G0W0@r²SCAN predicts that ZnMo2O4 (Fd-3m) (start: r²SCAN) has a band gap by G0W0 from r2SCAN of 1.99 eV, a least direct gap within one spin by G0W0 from r2SCAN of 1.99 eV, a splitting of the conduction edge between the spins by G0W0 from r2SCAN of 0.00 eV and a splitting of the valence edge between the spins by G0W0 from r2SCAN of 0.00 eV.

G0W0@r²SCAN predicts that pseudobrookite ferric titanate (start: r²SCAN) has a band gap by G0W0 from r2SCAN of 2.85 eV, a least direct gap within one spin by G0W0 from r2SCAN of 2.87 eV, a splitting of the conduction edge between the spins by G0W0 from r2SCAN of 0.00 eV and a splitting of the valence edge between the spins by G0W0 from r2SCAN of 0.00 eV. As measured, it has a band gap of 2.18 eV.